{"compound": "hydrogen-terminated 4H-SiC(11-20) surface", "system": "neutral S atom on C's site, 1.07 nm² cell", "method": "r2SCAN+rVV10", "mean length of the S atom's bonds to the host (in the second atomic layer) [Å]": 2.31, "mean length of the S atom's bonds to the host (in the third atomic layer) [Å]": 2.25, "mean length of the S atom's bonds to the host (in the fifth atomic layer) [Å]": 2.25}
{"compound": "Ge(111) surface with H termination", "system": "neutral S atom on Ge's site, 1.25 nm² cell", "method": "r2SCAN+rVV10", "remark": "includes a rearrangement of the surface; the dopant has lost some of that site's bonds", "average bond length between S in the outermost atomic layer and its host neighbors [Å]": 2.42}